Simulation summary

gaseous NbCl4(NEtMe) was studied in PBE0-D3(BJ), where its shortest Nb-Cl bond length (center to ligand) equals 2.303 Å, its largest Nb-Cl separation between central Nb and a ligand Cl equals 2.346 Å, its Nb-N bond distance, center to ligand equals 1.891 Å, its partial charge on the central Nb from IAO population analysis equals 1.34 e and its Bader charge of the central Nb atom equals 2.45 e.
An In atom (with a share of the trapped electrons; neighbours O at 2.13, 2.16, 2.22 and 2.26 Å; nearest metal In at 2.80 Å; 2.09 Å from the defect) at an O vacancy holding one H (charge -1; as H on metal; the missing O was bonded to 2 In and 2 Ga; nearest metals Ga at 2.0 Å, In at 2.1 Å, In at 2.2 Å, Ga at 2.2 Å and In at 3.5 Å) in amorphous multicomponent oxide with In, Ga and Zn cations in a mole ratio of 3:2:1 was studied in r2SCAN ΔSCF (remark: not checked against measurements; a learned potential made the glass; metals trap two of the electrons, and in HSE06 such forms are almost never as stable as charge +1; without the cell's charged background, about 0.2 eV higher per unit of positive charge), where its In 3d XPS binding energy shift vs. the mean over In atoms in the defect-free film equals -0.47 eV.
Within r2SCAN+rVV10, Se-doped wurtzite ZnO (4.17% anion substitution) (σ = 0, Zn48O46Se2 supercell, monodomain) (remark: not checked against measurements) is found to have a second-order elastic constant C11 of 203 GPa, a second-order elastic constant C12 of 126 GPa, a second-order elastic constant C13 of 112 GPa, a second-order elastic constant C33 of 220 GPa and a second-order elastic constant C44 of 36 GPa.
A Ga atom (bonded to 5 O at 1.88 to 2.11 Å) in amorphous multicomponent oxide with In, Ga and Zn cations in a mole ratio of 2:1:2 (quenched structure 3, no defects) was studied in r2SCAN meta-GGA (remark: such values missed their lab check; a learned potential made the glass; the sign means little, as η is near 1), where its nuclear quadrupole coupling constant C_Q of ⁷¹Ga equals -3.6 MHz and its asymmetry ηQ of the quadrupole coupling tensor equals 0.93.